Calculated properties

| compound | symmetry | system | theory | remark | result |
|---|---|---|---|---|---|
| clean Ru(0001) | - | ordered monolayer of the thiol C10H5F17S (R-SH → RS* + ½ H2, R = 1H,1H,2H,2H-perfluorodecyl) | r2SCAN+rVV10 on rev-vdW-DF2 geometries | not checked against measurements; a small difference, which magnifies errors | reaction energy per added molecule (on going from 2.27 to 2.65 per nm², negative if favourable) -3.4 eV; reaction energy per added molecule (on going from 2.65 to 3.17 per nm², negative if favourable) -3.1 eV |
| non-crystalline In-Ga oxide of metal composition In:Ga = 1:1 | - | Ga atom (bonded to 4 O; 3.54 Å from the defect) at interstitial H (charge +1; as a hydroxyl; nearest metals Ga at 2.4 Å, In at 2.6 Å, Ga at 2.9 Å, In at 3.0 Å and In at 3.2 Å) | r²SCAN | such values missed their lab check; a learned potential made the glass | quadrupole coupling C_Q of ⁷¹Ga -11.6 MHz; field-gradient asymmetry η 0.53 |
| Cl-covered Si(111) | - | reaction SiH3(g) + Cl* → SiH3Cl(g) (abstraction by a radical) at a surface Si atom, 1.15 nm² cell | HSE06-D3(BJ)//r2SCAN+rVV10 with a ωB97M-V cluster correction | not checked against measurements | adsorption energy before reaction (negative if bound) -0.16 eV; reaction energy (from the separated reactants to the separated products) -0.57 eV; reaction energy (from the separated reactants to the adsorbed products, before desorption) -0.91 eV; desorption energy of the gaseous product 0.34 eV |
| Rh | Fm-3m | Mn on Rh's site at the top of the slip by 1/6[11-2] on (111) | r²SCAN | not checked against measurements | segregation energy (on the site nearest the fault plane, negative if bound) -0.064 eV; change in the fault energy per 1% of sites (estimated for a dilute random solution) -5.2 mJ/m² |
| initially bare W(110), then modified (added Cl: 7.1 per nm²) | - | recoil ejection of Cl from the surface, kick along the outward normal to the Cl atom, which has 3 Cl-W bonds to the surface and is outermost, 0.85 nm² cell at 0 K | r2SCAN molecular dynamics | not checked against measurements; the fragment may still share charge with the slab where its flight was stopped | outward kinetic energy left to the Cl once it has escaped (estimated after a recoil of 4.3 eV) 0.15 eV |
| one Pt atom on free-standing pristine monolayer InSe | - | - | r2SCAN+rVV10 | not checked against measurements; a trap on the path costs more to leave | barrier to pass through the sheet from where it lands 0.69 eV |
| non-crystalline SiO₂ with free OH at an areal density of 1.4 nm⁻² | - | etch step (*O)3Si(OH) + HF(g) → (*O)3SiF + H2O(g) (HF replacing OH), surface Si with pre-reaction bonds to O of 1.62, 1.63, 1.65 and 1.66 Å, of which the 1.62 Å one breaks, lateral cell area 1.45 nm² | HSE06-D3(BJ)//r2SCAN+rVV10 | not checked against measurements; one patch of a glass that a learned potential made; one site of one small amorphous model; the surface is metastable, as it has a lower form | adsorption energy before reaction (negative if bound) -0.43 eV; reaction energy (from the separated reactants to the separated products) -0.36 eV; reaction energy (from the separated reactants to the adsorbed products, before desorption) -0.41 eV; desorption energy of the gaseous product 0.05 eV |
| amorphous In-Ga-Zn oxide (In:Ga:Zn = 1:1:4) | - | Zn atom (neighbours O at 1.94, 1.99 and 2.01 Å; H at 1.67 Å; nearest metal Zn at 2.76 Å; 1.67 Å from the defect) at interstitial H (charge -1; as H on metal; nearest metals Zn at 1.7 Å, Zn at 1.7 Å, In at 2.8 Å, Ga at 3.0 Å and Zn at 3.4 Å) | LAK on r2SCAN geometries | such values missed their lab check; a learned potential made the glass; usually not the lowest form at this charge; the sign means little, as η is near 1 | quadrupole coupling C_Q of ⁶⁷Zn 10.1 MHz; field-gradient asymmetry η 0.93 |
| gaseous CF2Cl2 | - | name: dichlorodifluoromethane | B2GP-PLYP-D3(BJ)//ωB97X-D3(BJ) | - | vertical ionization energy 12.08 eV; adiabatic ionization energy 11.60 eV |
| InGaZnO4 (R3m) with Ce on 11.1% of the Ga sites (1.4×10²¹ cm⁻³) | - | crystal with Ga and Zn in separate layers, periodic array of neutral dopants, at the undoped r2SCAN lattice, no spin-orbit coupling | r²SCAN | not checked against measurements; dopant states pin the Fermi level, so the carrier count is an estimate | mean energy of the minority-spin Ce f level in the conduction band (above the valence band edge) 3.97 eV; bottom of the minority-spin Ce f level in the conduction band (above the valence band edge) 3.70 eV; top of the minority-spin Ce f level in the conduction band (above the valence band edge) 4.68 eV; filling of the minority-spin Ce f level in the conduction band 0.0 %; share on Ce of the minority-spin Ce f level in the conduction band 87 % |
| zinc blende InSb | - | C-for-Sb substitution | DD-RSH-CAM | this method missed its lab check | highest stable charge 0.00 e; lowest stable charge -1 e |
| amorphous InGaZnO₄ with 6.9×10¹⁴ OH/cm² | - | reaction O-H* + Si(OEt)4 → O-Si(OEt)3* + EtOH (first ligand exchange), A = 1.16 nm² per surface cell | r2SCAN+rVV10 | this method missed its lab check on barriers; one patch of a glass that a learned potential made | transition-state energy (relative to the separated reactants) -0.62 eV; reverse barrier (from the adsorbed products) 1.21 eV; overall barrier (largest rise from any state to a later one, desorption included) 0.72 eV |
| dissociative electron attachment to gas-phase In(allyl) yielding allyl⁻ and In | - | - | B2GP-PLYP-D3(BJ)//ωB97X-D3(BJ) | not checked against measurements; a structure keeps a stray imaginary mode | thermochemical threshold energy at 0 K 1.51 eV |
| the reaction Ir(cod)Cp(g) + 35/4 CH3OH(g) → Ir(s) + 35/4 CO(g) + 13 CH4(g) | - | cod: 1,5-cyclooctadiene | ωB97M-V with measured sublimation enthalpies | this method missed its lab check | reaction enthalpy at 298 K -3.87 eV |
| NSn₃Zr₅ | #193 | r2SCAN-optimized geometry | LAK + Boltzmann transport with a constant relaxation time | the same calculation in r2SCAN missed its lab check on Hall coefficients for a constant mean free path | ordinary weak-field Hall coefficient at 295 K (negative if electron-like) (field along a) 0.571 ×10⁻¹⁰ m³/C; ordinary weak-field Hall coefficient at 295 K (negative if electron-like) (field along c) 10.5 ×10⁻¹⁰ m³/C; ordinary weak-field Hall coefficient at 295 K (negative if electron-like) (averaged over directions) 3.89 ×10⁻¹⁰ m³/C |
| Nb⁺ + I + 2e⁻ channel of gas-phase NbI electron ionization | - | - | B2GP-PLYP-D3(BJ)//ωB97X-D3(BJ) | not checked against measurements; includes a large, rough spin-orbit shift; an atom's spin-orbit lowering may be too small | thermochemical threshold energy at 0 K 10.02 eV |